Simulation summary

Calculations on a Zr-for-Ti substitution in TiB2 (P-3m1) (1 in every 18 substituted) with PBEsol yield a D(E) averaged from about 0.4 eV below to about 0.4 eV above E_F of 0.134 states/eV per atom.
With r2SCAN, we obtain for CuNi6Co (P4/mmm) a D(E) averaged from about 0.4 eV below to about 0.4 eV above E_F of 0.997 states/eV per atom, a spin polarization P close to the Fermi level of -70.57 % and a maximum spin magnetic moment on a single atom of 2.077 μB.